DFT results

- AgCuNiSn (space group F-43m): DFT (PBE) elastic stiffness c44 58.76 GPa
- Mo2CrN3 (space group P-6m2): MACE-MPA-0 (machine-learned potential) elastic stiffness c44 160.3 GPa, Poisson's ratio from the Hill-averaged bulk and shear moduli 0.305